Calculated properties

r2SCAN meta-GGA gives the orthorhombic Al3Zr2 (311) surface [Fdd2] an E_surf of 1.98 J m⁻².

r2SCAN meta-GGA predicts that tetragonal Ti2Ca2BaO7 [I4/mmm] has a crystal density of 4.66 g/cc, an energy relative to competing phases of 26 meV per atom and an atomization energy per atom of 6.32 eV atom⁻¹.

r2SCAN meta-GGA gives orthorhombic Ga3Ni2Dy3 [Cmcm] a shear modulus of 32.4 GPa and an elastic modulus of 87 GPa.

r2SCAN meta-GGA predicts that 2H-niobium disulfide has a max. atomic moment of 0.44 μB, a net magnetization of 0.00 T and an energy by which FM order is favored over the best competing order of -6.2 meV per magnetic atom.